| crystal | case | functional | remark | thermochemical threshold energy at 0 K [eV] |
|---|---|---|---|---|
| gas-phase dissociative ionization e⁻ + Nb(NtBu)F2 → NbF2⁺ + NtBu + 2 e⁻ | - | ωB97M-V//ωB97X-D3(BJ) | not checked against measurements | 13.01 |
| gas-phase ion-pair dissociation e⁻ + FeOBr → FeO⁺ + Br⁻ + e⁻ | - | CCSD(T)//ωB97X-D3(BJ) | not checked against measurements; some of this molecule's thresholds have a large triples correction | 8.81 |
| reaction AlHCl(g) + e⁻ → AlCl⁺(g) + H(g) + 2e⁻ | - | B2GP-PLYP-D3(BJ)//ωB97X-D3(BJ) | not checked against measurements | 10.60 |
| gas-phase dissociative electron attachment e⁻ + TiF2(NMe2)2 → TiF2(NMe2)⁻ + NMe2 | - | ωB97M-V//ωB97X-D3(BJ) | not checked against measurements; a ground state's spin is unsure | 2.50 |
| gas-phase DEA reaction e⁻ + SbO → Sb + O⁻ | - | ωB97M-V//ωB97X-D3(BJ) | not checked against measurements | 2.63 |
| the gas-phase dissociative ionization e⁻ + CH2FCH2F → CH2FCH2 + F⁺ + 2 e⁻ | parent molecule: 1,2-difluoroethane | r²SCAN-D4//ωB97X-D3(BJ) | - | 22.11 |
| neutral loss of CO on electron ionization of gaseous IrBr(CO)$_{3}$ (products: IrBr(CO)$_{2}$⁺ + CO + 2 e⁻) | - | CCSD(T)//ωB97X-D3(BJ) | not checked against measurements | 10.81 |
| I-loss channel forming MnI$_{2}$⁻ in DEA to gaseous MnI$_{3}$ | - | CCSD(T)//ωB97X-D3(BJ) | not checked against measurements | -0.85 |
| neutral loss of OH on electron ionization of gaseous SiCl$_{2}$(OH) (products: SiCl$_{2}$⁺ + OH + 2 e⁻) | - | B2GP-PLYP-D3(BJ)//ωB97X-D3(BJ) | not checked against measurements | 13.08 |
| dissociative electron attachment to gas-phase AlHBr$_{2}$ yielding H⁻ and AlBr$_{2}$ | - | r²SCAN-D4//ωB97X-D3(BJ) | not checked against measurements | 2.63 |
| the gas-phase dissociative electron attachment e⁻ + Re(OMe) → Re + OCH3⁻ | - | r²SCAN-D4//ωB97X-D3(BJ) | not checked against measurements | 1.59 |
| gas-phase ion-pair dissociation e⁻ + MoCl$_{2}$(OH) → MoCl(OH)⁺ + Cl⁻ + e⁻ | - | CCSD(T)//ωB97X-D3(BJ) | not checked against measurements | 8.46 |
| reaction TaCl$_{4}$(NH$_{2}$)(g) + e⁻ → TaCl$_{3}$(NH$_{2}$)⁺(g) + Cl(g) + 2e⁻ | - | B2GP-PLYP-D3(BJ)//ωB97X-D3(BJ) | not checked against measurements | 10.62 |
| gas-phase dissociative ionization e⁻ + RuEt(CO) → Ru(CO) + C2H5⁺ + 2 e⁻ | - | r²SCAN-D4//ωB97X-D3(BJ) | not checked against measurements | 10.66 |
| the gas-phase ion-pair formation e⁻ + SnH2Me2 → SnH2Me⁺ + CH3⁻ + e⁻ | - | ωB97M-V//ωB97X-D3(BJ) | not checked against measurements | 9.97 |
| reaction BCl(NH$_{2}$)(g) + e⁻ → BCl(g) + NH$_{2}$⁻(g) | - | CCSD(T)//ωB97X-D3(BJ) | not checked against measurements | 3.17 |